{"compound": "1T-HfSe2", "method": "rev-vdW-DF2", "cell volume per atom [Å^3/atom]": 24.8}
{"compound": "Hf2ZrS4Te2", "space_group": "C2/m", "method": "r2SCAN+D3(BJ)", "calculated lowest direct bandgap [eV]": 0.403}
{"compound": "SnGe2Se2Te", "space_group": "Cmc21", "system": "(110) surface, 11.4 Å film", "method": "HSE06", "calculated band-gap energy [eV]": 1.23}
{"compound": "(11-20) MnPbTeO6 surface", "space_group": "P312", "system": "10.2 Å thick", "method": "PBEsol", "remark": "not the ground state", "conduction band minimum below the vacuum level [eV]": 5.60}
{"compound": "VMoO5", "space_group": "P4/n", "system": "Fe substituting for Mo, 1 in 4", "method": "PBEsol", "unit cell dimension a [Å]": 6.592, "c-axis lattice parameter [Å]": 4.378, "average distance from the dopant site to its 4 nearest neighbors [Å]": 1.837, "lattice volume change on a per-atom basis [%]": -0.804}
{"compound": "(110) CuZnAs surface", "space_group": "F-43m", "system": "6.1 Å thick", "method": "r2SCAN+rVV10", "average DOS within approximately ±0.2 eV of the Fermi level [states/eV per atom]": 0.216}
{"compound": "Y2Pt3PdGe4", "space_group": "P-4m2", "system": "neutral Pt-site vacancy (V_Pt) (4-fold site), simulation box of 30 atoms", "method": "rev-vdW-DF2", "average DOS within approximately ±0.4 eV of the Fermi level [states/eV per atom]": 0.497}
{"compound": "Sr2Cu3Al6", "space_group": "P31m", "system": "neutral Al-on-Cu antisite defect (Al_Cu), relative to the pure elements, supercell of 33 atoms", "method": "HSE06", "remark": "doubtful: it includes the strain energy of another functional's geometry", "formation energy [eV]": 0.05}
{"compound": "Ba2Au2SnAs", "space_group": "P-6m2", "system": "Zn dopant on an As site (Zn_As), substitution level 1/4", "method": "HSE06", "average DOS within approximately ±0.4 eV of the Fermi level [states/eV per atom]": 0.355}
{"compound": "TeSe2", "space_group": "R-3m", "method": "HSE06+D3", "unit cell dimension a [Å]": 3.912, "c-axis lattice parameter [Å]": 37.55, "mass density [g cm⁻³]": 5.717, "avg. NN distance r_NN [Å]": 2.791, "average spacing between adjacent layers [Å]": 6.258}
{"compound": "tetragonal LaVO4", "system": "H dopant on an O site (H_O), doped with 12.5% hydrogen", "method": "r2SCAN+SOC", "net spin magnetic moment per cell [μB]": 1, "maximum atom-resolved spin moment [μB]": 0.904, "largest orbital moment magnitude on any atom [μB]": 0.006}
{"compound": "Mg4Ce2PtNi", "space_group": "Pm", "method": "PBEsol+SOC", "remark": "doubtful: the average over energy may be far from the value at the Fermi level itself, and can even change the other way", "average DOS within approximately ±0.4 eV of the Fermi level [states/eV per atom]": 2.302}
{"compound": "Bi2O3", "space_group": "P31c", "measured": "Bi2O3 (α (bismite), P21/c): density 9.371 g/cm³ (298 K, X-ray density)", "method": "PBEsol", "unit cell dimension a [Å]": 7.681, "c-axis lattice parameter [Å]": 5.999, "mass density [g cm⁻³]": 10.10, "avg. NN distance r_NN [Å]": 2.149, "mean separation ⟨d⟩ between oxygen and its 3 closest neighbors [Å]": 2.297}
{"compound": "BaCa2Mg", "space_group": "P4/mmm", "method": "MS-PBEl", "average DOS within approximately ±0.2 eV of the Fermi level [states/eV per atom]": 1.225, "⟨v_F⟩ [10⁵ m/s]": 2.773}
{"compound": "Ti2AgAl3", "space_group": "R-3m", "system": "neutral Ag vacancy, 24-atom cell", "method": "HSE06", "remark": "doubtful", "net spin magnetic moment per cell [μB]": 8.749, "maximum atom-resolved spin moment [μB]": 1.208}
{"compound": "CdBr2", "space_group": "R-3m", "system": "sheet, 2 layers", "method": "r2SCAN+D3(BJ)", "cleavage energy E_cl [J/m2]": 0.21}
{"compound": "Ga2B3N5", "space_group": "Cm", "system": "neutral N-site vacancy (V_N) (site 5 of 5), simulation box of 30 atoms", "method": "r2SCAN", "net spin magnetic moment per cell [μB]": 0.999, "maximum atom-resolved spin moment [μB]": 0.158}
{"compound": "WMoO6", "space_group": "Pm", "method": "HSE06", "calculated lowest direct bandgap [eV]": 3.751}
{"compound": "Pb3SnSeTe3", "space_group": "Pmm2", "system": "neutral Pb-site vacancy (V_Pb) (site 2 of 3), simulation box of 32 atoms", "method": "PBEsol", "calculated E_gap (HOMO-LUMO) [eV]": 0.000, "calculated width of the largest electronic gap close to E_F [eV]": 0.366}
{"compound": "Hf3RuCu2", "space_group": "P4/mmm", "system": "(101) surface, 9.1 Å film", "method": "PBEsol", "workfunction [eV]": 4.04}
{"compound": "Ca2Pd9Sb4", "space_group": "P-3m1", "system": "neutral Pd-site vacancy (V_Pd) (next to 3 Ca, 5 Pd and 3 Sb), relative to the pure elements, supercell of 45 atoms", "method": "optB88-vdW", "remark": "doubtful: it includes the strain energy of another functional's geometry", "formation energy [eV]": 0.03}
{"compound": "In3Ga5Sb8", "space_group": "P3m1", "system": "Pb substituting for Ga (site 1 of 5), 1 in 15", "method": "r2SCAN", "remark": "doubtful", "substitution energy E_sub [eV]": 0.79}
{"compound": "(110) Zr2InAl surface", "space_group": "P4/mmm", "system": "6.5 Å thick", "method": "HISS", "workfunction [eV]": 3.89}
{"compound": "InAlP2", "space_group": "I-42d", "system": "Ge substituting for In, 1 in 8", "method": "PET-MAD-S 1.6 (machine-learned potential)", "substitution energy E_sub [eV]": 1.05}